First-principles data

When a neutral Ga interstitial in In2GaN3 in P3m1 (36-atom cell) is calculated with hybrid DFT (HSE06) (remark: doubtful), the calculated widest gap near the Fermi level is 1.135 eV, the net spin moment of the cell is 0.498 μB and the largest spin moment on one atom is 0.075 μB.